{"formula": "Pt3SSe3Te2", "sg": "Cm", "xc": "r²SCAN+D3(BJ)", "cell length a [Å]": 12.23, "b lattice parameter [Å]": 3.811, "cell length c [Å]": 8.459}
{"formula": "intermetallic Nb2FePd", "sg": "P4/mmm, tetragonal", "xc": "r²SCAN", "E_f [eV per atom]": -0.05}
{"formula": "HfRuGe", "sg": "Cc", "case": "Bi substituting for Ge (next to 3 Hf and 6 Ru), 1 in 12", "xc": "GGA-PBEsol", "ΔE_sub [eV]": 2.37}
{"formula": "HfSiO4", "sg": "I41/amd", "case": "(110) surface, 4.6 Å film", "xc": "r²SCAN", "surface energy per unit area [J m⁻²]": 1.53}
{"formula": "Ta2Nb4As3P3", "sg": "Cm, monoclinic", "case": "substitutional vanadium impurity at the niobium site (site 1 of 4), 1 in 12", "xc": "GGA-PBEsol", "ΔE_sub [eV]": 0.54}
{"formula": "Hf2ZrC3 (hafnium zirconium carbide)", "sg": "I4/mmm, tetragonal", "case": "(110) surface, 9.3 Å film", "xc": "r²SCAN+SOC", "density of states N(E) averaged over approximately E_F ± 0.2 eV [states/eV per atom]": 0.145}
{"formula": "V6WMo", "sg": "Amm2", "xc": "HSE03", "density of states N(E) averaged over approximately E_F ± 0.4 eV [states/eV per atom]": 0.994}
{"formula": "intermetallic TaIr", "sg": "Pmma, orthorhombic", "case": "W(Ta) center (site 1 of 2), 1 in 12", "xc": "r²SCAN+rVV10", "density of states N(E) averaged over approximately E_F ± 0.4 eV [states/eV per atom]": 0.682}
{"formula": "Zr2Se3Te", "case": "atomically thin sheet", "xc": "r²SCAN", "E_vac − E_VBM [eV]": 5.37}
{"formula": "Mo4W5Ir3Pt3Al9", "sg": "P1, triclinic", "xc": "r²SCAN", "mass density [g/cm3]": 12.40, "mean nearest-neighbour distance [Å]": 2.511, "cell length a [Å]": 6.949, "b lattice parameter [Å]": 6.960, "cell length c [Å]": 8.632, "average bond length from Mo to its 12 closest atoms [Å]": 2.826}
{"formula": "KNaGe2As2", "sg": "P3m1", "xc": "LAK", "theoretical E_gap [eV]": 0.95}
{"formula": "Ti3SiC", "sg": "Pnma", "case": "(001) surface, 11.8 Å film", "xc": "N12", "electron work function [eV]": 3.66}
{"formula": "Sr2Cu", "sg": "I4/mmm", "case": "(110) surface, 8.0 Å film", "xc": "r²SCAN+D3(BJ)", "electron work function [eV]": 2.56}
{"formula": "intermetallic ZrNbMn4", "sg": "F-43m, cubic", "case": "neutral Vac(Nb) center, 24-atom cell, from the pure elements", "xc": "rMS-RPBEl", "remark": "doubtful: it includes the strain energy of another functional's geometry", "defect formation energy [eV]": 3.96}
{"formula": "MgNi6In5", "sg": "C2/m", "case": "(100) surface, 13.1 Å film", "xc": "r²SCAN", "density of states N(E) averaged over approximately E_F ± 0.2 eV [states/eV per atom]": 0.583}
{"formula": "Nb4Si4Bi3Sb", "sg": "I4mm, tetragonal", "xc": "GGA-PBEsol", "volume [Å³/atom]": 18.8}
{"formula": "intermetallic Sc2RuIn", "sg": "P4/mmm, tetragonal", "case": "(110) surface, 4.6 Å film", "xc": "r²SCAN", "electron work function [eV]": 4.06}
{"formula": "Nb2CoAl3", "case": "(10-10) film, about 13 Å thick (on the ordered crystal's own axes)", "xc": "r²SCAN", "density of states N(E) averaged over approximately E_F ± 0.2 eV [states/eV per atom]": 0.584}
{"formula": "PtSnNb2S8 (platinum tin niobium sulfide)", "case": "atomically thin sheet", "xc": "mBEEF", "density of states N(E) averaged over approximately E_F ± 0.4 eV [states/eV per atom]": 0.307}
{"formula": "LiAuH2 (lithium gold hydride)", "sg": "R-3m, rhombohedral", "case": "(11-20) surface, 11.0 Å film", "xc": "HSE", "E_vac − E_VBM [eV]": 5.21}
{"formula": "TiCoNiAl5", "sg": "I4mm", "xc": "rMS-RPBEl", "density of states N(E) averaged over approximately E_F ± 0.4 eV [states/eV per atom]": 0.405}
{"formula": "intermetallic WPt4", "sg": "C2/m, monoclinic", "case": "Cu(Pt) center, 1 in 24", "xc": "GGA-PBEsol", "ΔE_sub [eV]": 0.10}
{"formula": "W2S3Te", "sg": "P2/m, monoclinic", "xc": "PET-OMat-S+D3(BJ) (machine-learned potential)", "VRH shear modulus G [GPa]": 37.62, "modulus of elasticity (Hill average) [GPa]": 92.98, "ν_H": 0.236}
{"formula": "BaAu2Ga2", "sg": "I4/mmm", "case": "Pd substituting for Au, 1 in 10", "xc": "HSE", "ΔE_sub [eV]": -0.39}
{"formula": "Cs3IrF6 (cesium iridium fluoride)", "sg": "C2/m, monoclinic", "case": "(010) surface, 12.8 Å film", "xc": "optB88-vdW", "remark": "doubtful: it includes the strain energy of another functional's geometry", "surface energy per unit area [J m⁻²]": 0.40}
{"formula": "Mo3N2 (molybdenum nitride)", "sg": "R-3c, rhombohedral", "case": "(10-11) surface, 4.2 Å film", "xc": "HSE", "theoretical E_gap [eV]": 0.00}
{"formula": "intermetallic Sc2Co4MgZn", "sg": "Amm2, orthorhombic", "xc": "r²SCAN", "highest zone-center phonon frequency of the computed cell [cm⁻¹]": 361.0, "ν_H": 0.285, "polycrystalline P-wave velocity [km s⁻¹]": 5.867, "v_t (polycrystal) [km s⁻¹]": 3.214, "Debye characteristic temperature from elastic data [K]": 448.7}
{"formula": "GaCl3 (gallium chloride)", "case": "atomically thin sheet", "xc": "GGA-PBEsol", "E_vac − E_VBM [eV]": 7.88}
{"formula": "rocksalt ScAs", "case": "(001) surface, 10.8 Å film", "xc": "SevenNet-l3i5 (machine-learned potential)", "surface energy per unit area [J m⁻²]": 0.60}
{"formula": "intermetallic BaNi2Ga2", "sg": "I4/mmm, tetragonal", "xc": "r²SCAN", "cell length a [Å]": 4.169, "cell length c [Å]": 11.19}
{"formula": "intermetallic ZrIr2In", "sg": "I4/mmm, tetragonal", "case": "(100) surface, 8.6 Å film", "xc": "r²SCAN", "density of states N(E) averaged over approximately E_F ± 0.2 eV [states/eV per atom]": 0.450}
{"formula": "intermetallic TaRu3", "sg": "R-3m, rhombohedral", "xc": "r²SCAN-L", "theoretical E_gap [eV]": 0.00}